DFT results

argutite (GeO2), Mo-on-Ge substitution (MoGe), lowest-energy configuration for each charge state / DFT-r2SCAN (remark: the supercell may bias an open shell's anisotropy; not checked against measurements) / lowest eigenvalue of the elastic dipole tensor in charge state 0 (positive for lattice expansion) 7.6 eV / P2 (q = 0), elastic dipole tensor eigenvalue with P1 ≤ P2 ≤ P3 (positive for expansion) 10.6 eV / elastic dipole tensor, max. principal value (q = 0, > 0 for expansion) 16.3 eV
baddeleyite-type HfO2, Al-on-Hf substitution (AlHf), lowest-energy configuration for each charge state / DD-r2SCAN (remark: not checked against measurements) / minimum eigenvalue of the elastic dipole tensor P(q = -1), electron chemical potential at the VBM (positive for a defect that expands the host) -15.7 eV / intermediate principal value of the elastic dipole tensor (positive = expansive) for charge state -1, Fermi level at the VBM -4.4 eV / largest elastic dipole eigenvalue at charge -1, Fermi energy at the valence-band maximum (positive if the lattice expands) -0.5 eV
HfZrO4 (space group Pc), F on O's site next to interstitial H, an ordered alloy, in its lowest form at each charge / DFT-r2SCAN (remark: not checked against measurements) / minimum eigenvalue of the elastic dipole tensor P(q = -2), electron chemical potential at the VBM (positive for a defect that expands the host) 0.0 eV / intermediate principal value of the elastic dipole tensor (positive = expansive) for charge state -2, Fermi level at the VBM 9.9 eV / largest elastic dipole eigenvalue at charge -2, Fermi energy at the valence-band maximum (positive if the lattice expands) 18.9 eV
wurtzite GaN (space group P63mc), interstitial Fe (Fe_i), lowest-energy configuration for each charge state / DD-r2SCAN (remark: not checked against measurements) / minimum eigenvalue of the elastic dipole tensor P(q = +3), electron chemical potential at the VBM (positive for a defect that expands the host) 12.3 eV / intermediate principal value of the elastic dipole tensor (positive = expansive) for charge state +3, Fermi level at the VBM 22.3 eV / largest elastic dipole eigenvalue at charge +3, Fermi energy at the valence-band maximum (positive if the lattice expands) 22.3 eV
β-Ga2O3 (space group C2/m), vacancy of O, in its lowest form at each charge / DD-r2SCAN (remark: not checked against measurements) / minimum eigenvalue of the elastic dipole tensor P(q = +2), electron chemical potential at the VBM (positive for a defect that expands the host) 3.7 eV / intermediate principal value of the elastic dipole tensor (positive = expansive) for charge state +2, Fermi level at the VBM 5.0 eV / largest elastic dipole eigenvalue at charge +2, Fermi energy at the valence-band maximum (positive if the lattice expands) 11.2 eV
cubic C (space group Fd-3m), substitutional vanadium atom, lowest-energy configuration for each charge state / DD-r2SCAN / minimum eigenvalue of the elastic dipole tensor P(q = +1), electron chemical potential at the VBM (positive for a defect that expands the host) 8.9 eV / intermediate principal value of the elastic dipole tensor (positive = expansive) for charge state +1, Fermi level at the VBM 37.7 eV / largest elastic dipole eigenvalue at charge +1, Fermi energy at the valence-band maximum (positive if the lattice expands) 37.7 eV
CaF2-type CoSi2, Zr-on-Co substitution (ZrCo) / DFT-PBEsol (remark: not checked against measurements) / lowest eigenvalue of the elastic dipole tensor (positive for lattice expansion) 6.1 eV / intermediate eigenvalue of the elastic dipole tensor (positive for lattice expansion) 26.6 eV / largest eigenvalue of the defect force-dipole tensor (positive when the defect expands the lattice) 26.6 eV
wurtzite ZnO, N–vacancy defect pair (NO–VZn), lowest-energy configuration for each charge state / DFT-r2SCAN (remark: not checked against measurements) / minimum eigenvalue of the elastic dipole tensor P(q = -2), electron chemical potential at the VBM (positive for a defect that expands the host) -0.6 eV / intermediate principal value of the elastic dipole tensor (positive = expansive) for charge state -2, Fermi level at the VBM 1.5 eV / largest elastic dipole eigenvalue at charge -2, Fermi energy at the valence-band maximum (positive if the lattice expands) 1.7 eV
ε-CoSi, Li-on-Co substitution (LiCo) / DFT-PBEsol (remark: not checked against measurements) / lowest eigenvalue of the elastic dipole tensor (positive for lattice expansion) 2.0 eV / intermediate eigenvalue of the elastic dipole tensor (positive for lattice expansion) 2.0 eV / largest eigenvalue of the defect force-dipole tensor (positive when the defect expands the lattice) 4.7 eV
β-Si3N4, C–vacancy defect pair (CN–VN), lowest-energy configuration for each charge state / DD-r2SCAN (remark: the supercell may bias an open shell's anisotropy; not checked against measurements) / minimum eigenvalue of the elastic dipole tensor P(q = -1), electron chemical potential at the VBM (positive for a defect that expands the host) -9.2 eV / intermediate principal value of the elastic dipole tensor (positive = expansive) for charge state -1, Fermi level at the VBM 3.9 eV / largest elastic dipole eigenvalue at charge -1, Fermi energy at the valence-band maximum (positive if the lattice expands) 10.1 eV
4H-SiC, interstitial Mn (Mn_i), lowest-energy structure on the migration pathway / DFT-HSE06 (remark: the supercell may bias an open shell's anisotropy; not checked against measurements) / minimum eigenvalue of the elastic dipole tensor P(q = +2), electron chemical potential at the VBM (positive for a defect that expands the host) 12.6 eV / intermediate principal value of the elastic dipole tensor (positive = expansive) for charge state +2, Fermi level at the VBM 21.3 eV / largest elastic dipole eigenvalue at charge +2, Fermi energy at the valence-band maximum (positive if the lattice expands) 21.3 eV
rock salt MgO, Al–vacancy defect pair (AlMg–VMg), lowest-energy structure on the migration pathway / DFT-r2SCAN (remark: a rival form or path lies close; not checked against measurements) / minimum eigenvalue of the elastic dipole tensor P(q = -1), electron chemical potential at the VBM (positive for a defect that expands the host) -1.9 eV / intermediate principal value of the elastic dipole tensor (positive = expansive) for charge state -1, Fermi level at the VBM -1.9 eV / largest elastic dipole eigenvalue at charge -1, Fermi energy at the valence-band maximum (positive if the lattice expands) -0.6 eV
anatase (TiO2), interstitial Mn (Mn_i), lowest-energy structure on the migration pathway / DFT-HSE06 (remark: the supercell may bias an open shell's anisotropy; not checked against measurements) / minimum eigenvalue of the elastic dipole tensor P(q = +3), electron chemical potential at the VBM (positive for a defect that expands the host) 9.8 eV / intermediate principal value of the elastic dipole tensor (positive = expansive) for charge state +3, Fermi level at the VBM 18.4 eV / largest elastic dipole eigenvalue at charge +3, Fermi energy at the valence-band maximum (positive if the lattice expands) 18.8 eV
diamond cubic Si (space group Fd-3m), N–C defect pair (N_Si–C_i), lowest-energy configuration for each charge state / DD-r2SCAN / lowest eigenvalue of the elastic dipole tensor in charge state 0 (positive for lattice expansion) -23.9 eV / P2 (q = 0), elastic dipole tensor eigenvalue with P1 ≤ P2 ≤ P3 (positive for expansion) -12.2 eV / elastic dipole tensor, max. principal value (q = 0, > 0 for expansion) -1.4 eV
zircon-type HfSiO4, F–vacancy defect pair (FO–VHf), lowest-energy configuration for each charge state / DFT-r2SCAN (remark: not checked against measurements) / minimum eigenvalue of the elastic dipole tensor P(q = -1), electron chemical potential at the VBM (positive for a defect that expands the host) -1.7 eV / intermediate principal value of the elastic dipole tensor (positive = expansive) for charge state -1, Fermi level at the VBM 8.1 eV / largest elastic dipole eigenvalue at charge -1, Fermi energy at the valence-band maximum (positive if the lattice expands) 14.7 eV
corundum (Al2O3), interstitial Ge (Ge_i), lowest-energy structure on the migration pathway / DFT-HSE06 (remark: a rival form or path lies close; not checked against measurements) / minimum eigenvalue of the elastic dipole tensor P(q = +4), electron chemical potential at the VBM (positive for a defect that expands the host) 8.7 eV / intermediate principal value of the elastic dipole tensor (positive = expansive) for charge state +4, Fermi level at the VBM 10.3 eV / largest elastic dipole eigenvalue at charge +4, Fermi energy at the valence-band maximum (positive if the lattice expands) 61.2 eV
c-In2O3, Sb-on-In substitution (SbIn), lowest-energy configuration for each charge state / DFT-HSE06 (remark: not checked against measurements) / minimum eigenvalue of the elastic dipole tensor P(q = +2), electron chemical potential at the VBM (positive for a defect that expands the host) -3.0 eV / intermediate principal value of the elastic dipole tensor (positive = expansive) for charge state +2, Fermi level at the VBM -3.0 eV / largest elastic dipole eigenvalue at charge +2, Fermi energy at the valence-band maximum (positive if the lattice expands) 2.1 eV
body-centered cubic Ta, W–vacancy pair (WTa–VTa), lowest-energy structure on the migration pathway / DFT-PBEsol (remark: this method missed its lab check) / lowest eigenvalue of the elastic dipole tensor (positive for lattice expansion) -13.3 eV / intermediate eigenvalue of the elastic dipole tensor (positive for lattice expansion) -12.7 eV / largest eigenvalue of the defect force-dipole tensor (positive when the defect expands the lattice) -12.7 eV
L12 Al3Sc (space group Pm-3m), Ta on Al's site / DFT-r2SCAN (remark: not checked against measurements) / lowest eigenvalue of the elastic dipole tensor (positive for lattice expansion) 2.4 eV / intermediate eigenvalue of the elastic dipole tensor (positive for lattice expansion) 2.4 eV / largest eigenvalue of the defect force-dipole tensor (positive when the defect expands the lattice) 7.5 eV
monoclinic ZnGaInO4 (space group P2/m), F–F defect pair (F_i–F_i), ordered cations, ground-state configuration in each charge state / DD-r2SCAN (remark: not checked against measurements) / lowest eigenvalue of the elastic dipole tensor in charge state 0 (positive for lattice expansion) 14.8 eV / P2 (q = 0), elastic dipole tensor eigenvalue with P1 ≤ P2 ≤ P3 (positive for expansion) 21.2 eV / elastic dipole tensor, max. principal value (q = 0, > 0 for expansion) 29.9 eV
hexagonal La2O3 (space group P-3m1), H–O defect pair (H_i–O_i), lowest-energy configuration for each charge state / DFT-r2SCAN (remark: the same atoms are lower as another defect; the pair may not be bound; the supercell may bias an open shell's anisotropy; not checked against measurements) / minimum eigenvalue of the elastic dipole tensor P(q = +2), electron chemical potential at the VBM (positive for a defect that expands the host) 13.2 eV / intermediate principal value of the elastic dipole tensor (positive = expansive) for charge state +2, Fermi level at the VBM 16.4 eV / largest elastic dipole eigenvalue at charge +2, Fermi energy at the valence-band maximum (positive if the lattice expands) 19.1 eV
rutile SnO2 (space group P42/mnm), interstitial Mg, in the lowest form on its migration path / DFT-r2SCAN (remark: not checked against measurements) / minimum eigenvalue of the elastic dipole tensor P(q = +2), electron chemical potential at the VBM (positive for a defect that expands the host) 3.1 eV / intermediate principal value of the elastic dipole tensor (positive = expansive) for charge state +2, Fermi level at the VBM 7.9 eV / largest elastic dipole eigenvalue at charge +2, Fermi energy at the valence-band maximum (positive if the lattice expands) 15.7 eV
wurtzite AlN (space group P63mc), Li–Ti defect pair (LiAl–TiAl), lowest-energy configuration for each charge state / DFT-HSE06 (remark: not checked against measurements) / lowest eigenvalue of the elastic dipole tensor in charge state 0 (positive for lattice expansion) 2.6 eV / P2 (q = 0), elastic dipole tensor eigenvalue with P1 ≤ P2 ≤ P3 (positive for expansion) 10.8 eV / elastic dipole tensor, max. principal value (q = 0, > 0 for expansion) 11.0 eV
cuprite (Cu2O), interstitial H (H_i), lowest-energy structure on the migration pathway / DFT-PBEsol (remark: not checked against measurements) / minimum eigenvalue of the elastic dipole tensor P(q = +1), electron chemical potential at the VBM (positive for a defect that expands the host) 0.3 eV / intermediate principal value of the elastic dipole tensor (positive = expansive) for charge state +1, Fermi level at the VBM 0.3 eV / largest elastic dipole eigenvalue at charge +1, Fermi energy at the valence-band maximum (positive if the lattice expands) 1.4 eV